Simulation summary

Compound & Space group & observed & Theory & Computed band gap [eV] \\
\hline
LaIrSi2 & No. 63 & band gap = 0 eV (oC16 (CeNiSi2 type), a metal, no gap) & r²SCAN & 0.00 \\
SrSF & No. 64 & - & HSE & 2.72 \\
As2P & No. 8 & - & HSE & 0.68 \\
TlSe-type In0.5Ga0.5Te & No. 140 & - & HSE & 0.00 \\
KH3F4 & No. 167 & - & HSE & 9.99 \\
Fe2PdPt & No. 123 & - & HSE & 0.00 \\
NaZnAsSe3 & No. 11 & - & HSE & 1.73 \\
In2AlCrTe6 & C2/c & - & HSE & 0.62 \\